Within optB88-vdW//rev-vdW-DF2, adsorbed CF$_4$ on Rh(111) (remark: the same calculation in rev-vdW-DF2 missed its lab check on binding energies) is found to have a harmonic Gibbs free energy of adsorption at 10 Pa and 200 °C of 0.81 eV, a harmonic Gibbs free energy of adsorption at 10 Pa and 300 °C of 1.02 eV and a harmonic Gibbs free energy of adsorption at 10 Pa and 400 °C of 1.21 eV.

CO adsorbed on Ru(10-11) was studied in RPBE//rev-vdW-DF2 (remark: the same calculation in rev-vdW-DF2 missed its lab check on binding energies), where its harmonic Gibbs free energy of adsorption at 10 Pa and 200 °C equals -0.48 eV, its harmonic Gibbs free energy of adsorption at 10 Pa and 300 °C equals -0.24 eV and its harmonic Gibbs free energy of adsorption at 10 Pa and 400 °C equals -0.01 eV.

Within r²SCAN+rVV10//rev-vdW-DF2, Mo(111) with adsorbed Mo(CO)6 (remark: the same calculation in rev-vdW-DF2 missed its lab check on binding energies) is found to have a harmonic Gibbs free energy of adsorption at 10 Pa and 200 °C of -3.51 eV, a harmonic Gibbs free energy of adsorption at 10 Pa and 300 °C of -3.18 eV and a harmonic Gibbs free energy of adsorption at 10 Pa and 400 °C of -2.85 eV.

CH$_3$CH$_2$CH$_2$CH$_3$(ads) on CoSi(100) with Co/Si termination was studied in optB88-vdW//rev-vdW-DF2 (remark: the same calculation in rev-vdW-DF2 missed its lab check on binding energies), where its harmonic Gibbs free energy of adsorption at 10 Pa and 200 °C equals 0.49 eV, its harmonic Gibbs free energy of adsorption at 10 Pa and 300 °C equals 0.72 eV and its harmonic Gibbs free energy of adsorption at 10 Pa and 400 °C equals 0.95 eV.

Within rev-vdW-DF2, SiCl4 adsorbed on Ir(111) (remark: this method missed its lab check on binding energies) is found to have a harmonic Gibbs free energy of adsorption at 10 Pa and 200 °C of 0.70 eV, a harmonic Gibbs free energy of adsorption at 10 Pa and 300 °C of 0.93 eV and a harmonic Gibbs free energy of adsorption at 10 Pa and 400 °C of 1.15 eV.

CpH adsorbed on Si-terminated PtSi(011) (axes b < a < c) was studied in r²SCAN+rVV10//rev-vdW-DF2 (remark: the same calculation in rev-vdW-DF2 missed its lab check on binding energies), where its harmonic Gibbs free energy of adsorption at 10 Pa and 200 °C equals -1.16 eV, its harmonic Gibbs free energy of adsorption at 10 Pa and 300 °C equals -0.88 eV and its harmonic Gibbs free energy of adsorption at 10 Pa and 400 °C equals -0.60 eV.

Within rev-vdW-DF2, SiH2Br2 adsorbed on Mo/Si-terminated tetragonal MoSi2(110) (remark: this method missed its lab check on binding energies; a pose with a barely broken bond is lower; some starts fell apart, so it may be short-lived) is found to have a harmonic Gibbs free energy of adsorption at 10 Pa and 200 °C of -0.77 eV, a harmonic Gibbs free energy of adsorption at 10 Pa and 300 °C of -0.51 eV and a harmonic Gibbs free energy of adsorption at 10 Pa and 400 °C of -0.26 eV.

Within RPBE//rev-vdW-DF2, CH3 adsorbed on Al/Co-terminated CoAl(110) (remark: the same calculation in rev-vdW-DF2 missed its lab check on binding energies) is found to have a harmonic Gibbs free energy of adsorption at 10 Pa and 200 °C of -0.47 eV, a harmonic Gibbs free energy of adsorption at 10 Pa and 300 °C of -0.22 eV and a harmonic Gibbs free energy of adsorption at 10 Pa and 400 °C of 0.02 eV.

Within optB88-vdW//rev-vdW-DF2, CH3F adsorbed on Si-terminated MnP-type RhSi(011) (axes b < a < c) (remark: the same calculation in rev-vdW-DF2 missed its lab check on binding energies) is found to have a harmonic Gibbs free energy of adsorption at 10 Pa and 200 °C of 0.68 eV, a harmonic Gibbs free energy of adsorption at 10 Pa and 300 °C of 0.87 eV and a harmonic Gibbs free energy of adsorption at 10 Pa and 400 °C of 1.07 eV.

SiCl3N(C(CH3)(NCH3))(CH3) adsorbed on Si-terminated IrSi(011) (axes b < a < c) was studied in optB88-vdW//rev-vdW-DF2 (remark: the same calculation in rev-vdW-DF2 missed its lab check on binding energies; a lower, chelated state may have been missed), where its harmonic Gibbs free energy of adsorption at 10 Pa and 200 °C equals 0.06 eV, its harmonic Gibbs free energy of adsorption at 10 Pa and 300 °C equals 0.38 eV and its harmonic Gibbs free energy of adsorption at 10 Pa and 400 °C equals 0.69 eV.

Within optB88-vdW//rev-vdW-DF2, Ni(EtCp)2 adsorbed on Ni-terminated δ-Ni2Si(100) (axes b < a < c) (remark: the same calculation in rev-vdW-DF2 missed its lab check on binding energies) is found to have a harmonic Gibbs free energy of adsorption at 10 Pa and 200 °C of -0.55 eV, a harmonic Gibbs free energy of adsorption at 10 Pa and 300 °C of -0.23 eV and a harmonic Gibbs free energy of adsorption at 10 Pa and 400 °C of 0.09 eV.

Within RPBE//rev-vdW-DF2, WCl3 adsorbed on Si-terminated tetragonal WSi2(112) (remark: the same calculation in rev-vdW-DF2 missed its lab check on binding energies) is found to have a harmonic Gibbs free energy of adsorption at 10 Pa and 200 °C of -2.45 eV, a harmonic Gibbs free energy of adsorption at 10 Pa and 300 °C of -2.16 eV and a harmonic Gibbs free energy of adsorption at 10 Pa and 400 °C of -1.88 eV.

adsorbed AlBrI$_2$ on Al-terminated Al$_3$Ta(110) was studied in rev-vdW-DF2 (remark: this method missed its lab check on binding energies), where its harmonic Gibbs free energy of adsorption at 10 Pa and 200 °C equals -1.22 eV, its harmonic Gibbs free energy of adsorption at 10 Pa and 300 °C equals -0.95 eV and its harmonic Gibbs free energy of adsorption at 10 Pa and 400 °C equals -0.68 eV.

Ti(CH3CH(CH3)O)4 adsorbed on Si-terminated C49-TiSi2(021) (axes a < c < b) was studied in rev-vdW-DF2 (remark: this method missed its lab check on binding energies), where its harmonic Gibbs free energy of adsorption at 10 Pa and 200 °C equals -0.10 eV, its harmonic Gibbs free energy of adsorption at 10 Pa and 300 °C equals 0.25 eV and its harmonic Gibbs free energy of adsorption at 10 Pa and 400 °C equals 0.60 eV.

Within r²SCAN+rVV10//rev-vdW-DF2, adsorbed SiCl$_4$ on Si-terminated NbSi$_2$(10$\bar{1}$2) (remark: the same calculation in rev-vdW-DF2 missed its lab check on binding energies) is found to have a harmonic Gibbs free energy of adsorption at 10 Pa and 200 °C of 0.76 eV, a harmonic Gibbs free energy of adsorption at 10 Pa and 300 °C of 0.99 eV and a harmonic Gibbs free energy of adsorption at 10 Pa and 400 °C of 1.22 eV.

Within r²SCAN+rVV10//rev-vdW-DF2, CH$_2$NH(ads) on TiN(100) with N/Ti termination (remark: the same calculation in rev-vdW-DF2 missed its lab check on binding energies) is found to have a harmonic Gibbs free energy of adsorption at 10 Pa and 200 °C of 0.08 eV, a harmonic Gibbs free energy of adsorption at 10 Pa and 300 °C of 0.32 eV and a harmonic Gibbs free energy of adsorption at 10 Pa and 400 °C of 0.55 eV.